Simulation summary

## F interstitial in low-density amorphous InGaZnO$_4$ (4.75 g/cm³), site of a twofold-coordinated fluoride anion at charge -1, F–In distances of 2.09 and 2.26 Å, Fermi energy at the conduction band edge, with respect to ½F$_2$
HSE06 (relaxed in HSE06) results
remark: a learned potential made the glass; not checked against measurements; one site in one model
formation energy (charge -1): -3.61 eV